## GaAs [F-43m], Tl on Ga's site at the intrinsic stacking fault on (111), charge 0, relative to its site in the bulk
HSE06 on r2SCAN geometries (VASP) results
remark: not checked against measurements
site energy (0.4 Å from the fault's middle towards the cation face, in hexagonal stacking): -0.032 eV
site energy (2.9 Å from the fault's middle towards the anion face, in hexagonal stacking): -0.025 eV

## SiC [P63mc], Hf on Si's site at the triple Shockley stacking fault (5,3) on (0001), 4H polytype, Zhdanov numbers counted towards the Si face, charge 0, relative to its cubic site in the bulk
HSE06 on r2SCAN geometries (VASP) results
remark: not checked against measurements
site energy (0.9 Å from the fault's middle towards the anion face, in cubic stacking): 0.194 eV
site energy (1.6 Å from the fault's middle towards the cation face, in hexagonal stacking): 0.216 eV
site energy (4.1 Å from the fault's middle towards the cation face, in cubic stacking): 0.013 eV

## germanium (Ge) [Fd-3m], substitutional Sn solute on the Ge site at a coherent (111) twin boundary, q = 0, with respect to the same defect in the bulk
r2SCAN (VASP) results
remark: not checked against measurements
site energy (1.2 Å from the fault's middle, in hexagonal stacking): -0.032 eV
site energy (2.1 Å from the fault's middle, in cubic stacking): -0.013 eV
site energy (4.5 Å from the fault's middle, in cubic stacking): 0.000 eV
site energy (5.3 Å from the fault's middle, in cubic stacking): 0.001 eV

## silicon (Si) [Fd-3m], Tl_Si at the (111) extrinsic stacking fault, q = -1, with respect to the same defect in the bulk
r2SCAN (VASP) results
remark: not checked against measurements
site energy (1.2 Å from the fault's middle, in cubic stacking): -0.023 eV
site energy (2.0 Å from the fault's middle, in hexagonal stacking): -0.085 eV
site energy (4.3 Å from the fault's middle, in hexagonal stacking): -0.089 eV
site energy (5.1 Å from the fault's middle, in cubic stacking): -0.029 eV
site energy (13.8 Å from the fault's middle, in cubic stacking): -0.001 eV

## indium phosphide (InP) [F-43m], substitutional C on the In site at the (111) intrinsic stacking fault, net charge +1, measured from its energy in the bulk on whichever side of the polar fault is lower in energy
HSE06 on r2SCAN geometries (VASP) results
remark: not checked against measurements; uncertain by about 0.005 eV from the potential step across the fault
site energy (0.4 Å from the fault's middle towards the cation face, in hexagonal stacking): 0.018 eV
site energy (3.0 Å from the fault's middle towards the anion face, in hexagonal stacking): 0.088 eV
site energy (3.9 Å from the fault's middle towards the cation face, in cubic stacking): -0.030 eV

## GaP [F-43m], In on Ga's site at the antiphase boundary on (110), after sliding sideways from the ideal structure, charge 0, relative to its site in the bulk
PBEsol on rescaled r2SCAN geometries (VASP) results
remark: not checked against measurements; the reference site may not be converged
site energy (0.9 Å from the fault's middle, beside 3 P and 1 Ga): 0.013 eV
site energy (2.9 Å from the fault's middle, beside 4 P): -0.075 eV

## indium antimonide (InSb) [F-43m], He interstitial at the (111) intrinsic stacking fault, charge q = 0, vs. its ground-state bulk site
r2SCAN (VASP) results
remark: not checked against measurements
site energy (2.0 Å from the fault's middle towards the anion face, beside 3 In and 3 Sb): -0.106 eV
site energy (9.0 Å from the fault's middle towards the anion face, beside 4 Sb): 0.105 eV

## aluminum (Al) [Fm-3m], substitutional Zr on the Al site at the (111) intrinsic stacking fault, with respect to the same site in the bulk
PBEsol on rescaled r2SCAN geometries (VASP) results
remark: not checked against measurements; the reference site may not be converged
site energy (1.2 Å from the fault's middle, in hexagonal stacking): -0.169 eV
site energy (3.5 Å from the fault's middle, in cubic stacking): -0.072 eV